formula & symmetry & functional & result \\
\hline
TlZn4Sb3O12 & R3 & DFT (r2SCAN) & Sb 5s PDOS per atom integrated over occupied states 0.7; mean energy of the filled antimony 5s states measured from the valence band edge -8.65 eV; Sb 5p PDOS per atom integrated over occupied states 1.1; mean energy of the filled antimony 5p states measured from the valence band edge -5.21 eV; O 2p PDOS per atom integrated over occupied states 5.1; mean energy of the filled oxygen 2p states measured from the valence band edge -3.08 eV \\
Sc2Mg & I4/mmm & DFT (r2SCAN) & DOS at E$_{F}$ 0.54 per eV per atom \\
RhNa$_{2}$F$_{6}$ & P4$_{2}$/mnm, tetragonal & DFT (r2SCAN) & Rh 4d PDOS per atom integrated over occupied states 6.6; mean energy of the filled rhodium 4d states measured from the valence band edge -3.27 eV; F 2p PDOS per atom integrated over occupied states 5.6; mean energy of the filled fluorine 2p states measured from the valence band edge -3.58 eV \\
InNi$_{5}$BaP$_{2}$ & P4/mmm, tetragonal & DFT (r2SCAN) & width of the hyperbolic region 0.00 eV; absorptive part ε$_{2}$ of the interband dielectric function averaged from 800 to 2500 nm 22 \\
Ca4CuAg3 & Pmm2 & DFT (r2SCAN) & mean Bader effective charge Q$_{B}$ of Ca 1.34 e; mean Bader effective charge Q$_{B}$ of Cu -1.23 e; mean Bader effective charge Q$_{B}$ of Ag -1.38 e \\
Re$_{2}$OF$_{8}$ & C2/m, monoclinic & r2SCAN+rVV10 & E(VB) − E(VB−1) 1.78 eV \\
palmierite-type Nb$_{2}$Ba$_{3}$O$_{8}$ & - & DFT (r2SCAN) & electron DOS mass m$_{de}$ 0.53 m0; CB effective density of states at room temperature 9.8e+18 cm⁻³; energy separation between the two lowest conduction bands 0.09 eV; hole effective mass m$_{p}$* 3.2 m0; hole density-of-states effective mass 8.0 m0; hole effective density of states (Nv) at room temperature 5.7e+20 cm⁻³ \\
SrTe$_{2}$O$_{6}$ & P312, trigonal & DFT (r2SCAN) & formation enthalpy -1.56 eV per atom \\